DFT results

r2SCAN-D4//ωB97X-D3(BJ) predicts that the gas-phase DEA channel Bi(SiH3)3 + e⁻ → Bi(SiH3)2 + SiH3⁻ (remark: not checked against measurements) has a 0 K thermochemical threshold energy of 0.85 eV.
ωB97M-V//ωB97X-D3(BJ) gives the gas-phase dissociative ionization e⁻ + GeCl2(PH3) → GeCl2 + PH3⁺ + 2 e⁻ (remark: not checked against measurements) a 0 K thermochemical threshold energy of 10.18 eV.